Simulation summary

1. the gas-phase ion-pair formation e⁻ + ZrCp(NMe2) → ZrCp⁺ + NMe2⁻ + e⁻: B2GP-PLYP-D3(BJ)//ωB97X-D3(BJ) (remark: not checked against measurements) thermochemical reaction threshold ΔE(0 K) 8.88 eV
2. methylated amorphous SiO2 (a model of SiOCH), with 2.8 Si-CH3 and 1.4 OH per nm², reaction O-H* + RuCp2 → O-Ru(C5H5)* + CpH (RuCp2 = bis(cyclopentadienyl)ruthenium) at a full inhibitor layer of acetic acid (bound by AcOH + OH* → C2H3O2* + H2O; 0.7 per nm²), 1.45 nm² cell: optB88-vdW//r2SCAN+rVV10 (remark: not checked against measurements; one patch of a glass that a learned potential made; the slab may have a lower form) transition-state energy referenced to the reactants at infinite separation 1.62 eV, activation barrier relative to the adsorbed state 2.35 eV, change in transition-state energy due to the inhibitor (inhibited − uninhibited, most favorable site on each) 0.57 eV, energy of the adsorbed products relative to the separated reactants 0.78 eV, reaction energy from the separated reactants to the separated products 2.24 eV